## CrFeMg14O16 (Pmmm)
r2SCAN+U and HSE06 results
frequency of the strongest IR mode: 404 1/cm
integrated intensity of the strongest infrared absorption band: 5605 km/mol
total IR intensity: 19372 km/mol
maximum polar LO phonon wavenumber: 711 1/cm

## FeRb3S3 (P21/c)
r2SCAN+rVV10 results
average second-order on-site IFC of Rb atoms: 33 N/m
average second-order on-site IFC of Fe atoms: 181 N/m
average second-order on-site IFC of S atoms: 92 N/m

## orthorhombic GaLiS2, 600 K
r²SCAN results
lattice thermal conductivity: 5.2 W m-1 K-1
lattice thermal conductivity κ_l in the absence of isotopic disorder: 5.2 W m-1 K-1
phonon thermal conductivity for a grain size of 100 nm: 3.4 W m-1 K-1
lattice thermal diffusivity (D_lat): 2.6 mm²/s
constant-volume heat capacity: 1.99 MJ/(m³ K)
anharmonic phonon linewidth as a percentage of phonon frequency (weighted by heat capacity): 2.6

## Al4O7Sr (Pmn21)
r²SCAN results
highest longitudinal piezoelectric constant e: 1.83 C/m2
largest longitudinal piezoelectric charge coefficient: 17.9 pC/N
maximum shear piezoelectric coefficient d: 26.1 pC/N
hydrostatic piezoelectric strain coefficient (magnitude): 15.1 pC/N
highest longitudinal piezoelectric coefficient g: 137 mV m/N
square of the maximum thickness-mode electromechanical coupling factor: 24.9 %

## Ba2CaO3 (P-3m1), electrons
HSE06 with spin–orbit coupling results
(PF/τ)_max (300 K): 11 ×10¹⁰ W/(m K² s)
(PF/τ)_max (600 K): 30 ×10¹⁰ W/(m K² s)
(PF/τ)_max (900 K): 52 ×10¹⁰ W/(m K² s)

## pyrite-type CdS2 (Pa-3)
r²SCAN results
phonon free energy F_ph(50 K): 35 meV atom⁻¹
phonon free energy F_ph(100 K): 31 meV atom⁻¹
phonon free energy F_ph(200 K): 11 meV atom⁻¹
phonon free energy F_ph(298 K): -18 meV atom⁻¹
phonon free energy F_ph(600 K): -151 meV atom⁻¹
phonon free energy F_ph(1000 K): -386 meV atom⁻¹

## Y2CSe (R-3m)
r²SCAN results
square root of the c-axis mean-square displacement (MSD) of Y at 298 K: 0.067 Å
298 K rms displacement ⟨u_⊥c²⟩^(1/2) of yttrium atoms: 0.071 Å
square root of the c-axis mean-square displacement (MSD) of C at 298 K: 0.082 Å
298 K rms displacement ⟨u_⊥c²⟩^(1/2) of carbon atoms: 0.083 Å
square root of the c-axis mean-square displacement (MSD) of Se at 298 K: 0.069 Å
298 K rms displacement ⟨u_⊥c²⟩^(1/2) of selenium atoms: 0.074 Å

## BNd3O9W (P63), 300 K
r²SCAN results
phononic part of the thermal conductivity for heat flow along the crystallographic a axis: 2.6 W m-1 K-1
κ_L,b: 2.6 W m-1 K-1
lattice thermal conductivity along [001]: 2.9 W m-1 K-1

## AlInO3 (R-3), holes
HSE06 with spin–orbit coupling results
(PF/τ)_max (300 K): 27 ×10¹⁰ W/(m K² s)
(PF/τ)_max (600 K): 53 ×10¹⁰ W/(m K² s)
(PF/τ)_max (900 K): 64 ×10¹⁰ W/(m K² s)

## Li5GaO4 (Pbca), at 600 K
r²SCAN results
κ_L along a in a single 100 nm grain: 2.9 W m-1 K-1
phonon thermal conductivity in the b direction inside one 100 nm grain: 2.7 W m-1 K-1
single-grain lattice thermal conductivity κ_l (c axis, 100 nm grain): 2.6 W m-1 K-1

## Bi3O7Sb (P-1)
r²SCAN results
maximum polar LO phonon wavenumber: 712 1/cm

## O3ScY (Ibca), electrons
HSE06 with spin–orbit coupling results
(PF/τ)_max (300 K): 3.2 ×10¹⁰ W/(m K² s)
(PF/τ)_max (600 K): 8.7 ×10¹⁰ W/(m K² s)
(PF/τ)_max (900 K): 14 ×10¹⁰ W/(m K² s)